Within DFT-PBEsol, BaS<sub>3</sub> (space group P-42<sub>1</sub>m) is found to have an a of 6.807 Å and a unit cell dimension c of 4.110 Å. Experiment gives it a = 6.871, c = 4.168 Å (single crystal, X-ray diffraction).
A Sb-for-Bi substitution (Sb<sub>Bi</sub>) in NiAs-type BiNi (space group P6<sub>3</sub>/mmc) (6.25% Sb) was studied in DFT-PBEsol, where its a equals 4.093 Å, its unit cell dimension c equals 5.164 Å, its average distance from the impurity site to the 6 nearest atoms equals 2.614 Å and its volumetric strain based on volume per atom equals -0.744 %.
InAu<sub>2</sub>ScO<sub>4</sub> (space group P-3m1) was studied in DFT-PBE, where its a equals 3.309 Å and its unit cell dimension c equals 12.38 Å.
Within DFT-PBEsol, ZrVF6 (space group I4/mmm) is found to have an a of 5.712 Å and a unit cell dimension c of 8.073 Å.
MgSiN2 (space group P3m1) was studied in DFT-PBEsol, where its a equals 3.086 Å and its unit cell dimension c equals 5.272 Å.
Within DFT-PBE, SnSiO<sub>4</sub> (space group C2) is found to have an a of 9.163 Å, a b-axis lattice constant of 5.266 Å, a unit cell dimension c of 9.167 Å, a crystal density of 3.167 g/cm3, a mean NN distance of 1.771 Å and a conventional unit-cell parameter β of 91.70 degrees.
Within DFT-PBE, a Zn-for-Ga substitution (Zn<sub>Ga</sub>) in alpha-Ga<sub>2</sub>O<sub>3</sub> (1 in 16) is found to have an a of 5.070 Å, a unit cell dimension c of 13.65 Å, an average distance from the impurity site to the 6 nearest atoms of 2.098 Å and a volumetric strain based on volume per atom of 0.535 %.
Within DFT-PBE, KInTe2 (space group I4/mcm) is found to have an a of 8.796 Å, a unit cell dimension c of 7.426 Å, a crystal density of 4.730 g/cm3, a mean NN distance of 3.067 Å and a smallest interatomic separation of 2.852 Å. As measured, it has a = 8.52, c = 7.39 Å.
Pb3S2Se (space group P-3m1) was studied in DFT-PBE, where its a equals 4.291 Å, its unit cell dimension c equals 10.51 Å, its crystal density equals 7.577 g/cm3, its mean NN distance equals 3.021 Å and its smallest interatomic separation equals 3.008 Å.
Within DFT-r2SCAN, SnZrBa<sub>2</sub>O<sub>6</sub> (space group P4/mmm) is found to have an a of 4.182 Å, a unit cell dimension c of 8.302 Å, a crystal density of 6.639 g/cm3, a mean NN distance of 2.246 Å and an average bond length from Zr to its 6 closest atoms of 2.094 Å.
A Cu-for-Ni substitution (Cu<sub>Ni</sub>) (site 2 of 4) in Ni<sub>9</sub>Fe<sub>2</sub>Mn (space group P2/m) (1 in 18) was studied in DFT-PBE, where its a equals 5.027 Å, its b-axis lattice constant equals 3.566 Å, its unit cell dimension c equals 7.961 Å, its average distance from the impurity site to the 12 nearest atoms equals 2.532 Å and its volumetric strain based on volume per atom equals 0.435 %.
A vanadium-for-Ta substitution in NbTaO<sub>5</sub> (space group P2/m) (1 in 4) was studied in DFT-r2SCAN, where its a equals 3.833 Å, its b-axis lattice constant equals 7.590 Å, its unit cell dimension c equals 6.828 Å, its average distance from the impurity site to the 6 nearest atoms equals 1.958 Å and its volumetric strain based on volume per atom equals -1.820 %.